Simulation summary

NbWS2Se2 in P3m1, no. 156, +2% (0001) biaxial strain by PBE+D3(BJ) -> electronic DOS in a window of about ±0.2 eV centered on the Fermi energy 0.486 states/eV per atom, E(ε) − E(0) 10.74 meV per atom, mean in-plane normal stress in the tension-positive convention 4.468 GPa
MoSTe in R3m, no. 160 by r2SCAN+rVV10 -> theoretical Eg 0.4 eV
KAlHf2O6 in Fm-3m, no. 225 by MACE-MPA-0 (machine-learned potential) -> volume per atom 14 A^3/atom
AlB3N2P2 in P-6m2 by vdW-DF-cx (remark: doubtful: it includes the strain energy of another functional's geometry) -> ΔHf -0.1 eV atom⁻¹
Cd2BiTaO6 in R-3, no. 148, -1% (0001) biaxial strain by HSE06@PBE -> theoretical lowest direct band-gap energy E_dir 3.200 eV
ordered Al0.75Ga0.25As in P-43m, no. 215, (111)-plane biaxial strain: +4.5%, cell clamped out of plane by HSE06 -> theoretical lowest direct band-gap energy E_dir 1.237 eV [experiment: unstrained Al0.75Ga0.25As (alloy, F-43m): smallest direct gap = 2.42 eV (300 K, Schottky barrier photoresponse)]
CuAl2-type Zr2Fe by PBEsol -> lattice parameter along the a axis 6.177 angstrom, c lattice constant 5.645 angstrom, density 7.349 g/cm^3, mean nearest-neighbour distance 2.672 angstrom [experiment: a = 6.385, c = 5.596 Å (Al2Cu type)]
carbon dioxide (CO2) in P6_222, no. 180 by LDA -> density 3.093 g/cm^3, mean nearest-neighbour distance 1.376 angstrom, lattice parameter along the a axis 4.213 angstrom, c lattice constant 4.611 angstrom, minimum nearest-neighbour distance for C 1.376 angstrom [experiment: CO2 (solid, Pa-3): density = 1.627 g/cm³ (143 K)]